Computed values

At the rev-vdW-DF2 level, the reaction NbHCp2* → NbCp2* + H* on Si-terminated NbSi2(10-12) (remark: the surface itself rearranges; the barrier may be far too high, as the path may not begin at the reactant's lowest pose) shows a Nb–H distance in the transition state, breaking bond of 2.29 Å, a magnitude of the TS imaginary frequency with the slab atoms held fixed of 596 cm⁻¹, a Q_ads^TS (Bader, net) of -0.21 e and an E_ZPE(TS) − E_ZPE(IS) of -0.08 eV.